formula; case; theory; remark; distance from the attacked Si to the leaving O [Å]; distance from the attacked Si to the molecule's attacking H [Å]; distance from the molecule's attacking H to the transferred H [Å]; distance from the leaving O to the transferred H [Å]
densified amorphous SiO2; reaction Si-O + H2 → Si-H + H-O of one molecule with one Si-O bond, at one 1.61 Å bond picked as typical, with the attacked Si bonded to 4 O, and the leaving O to 2 Si at an angle of 142° to the bond, with the molecule beside it, before it reacts; r²SCAN+rVV10; the glass is a bond-switching model; 1.61; 3.20; 0.74; 3.59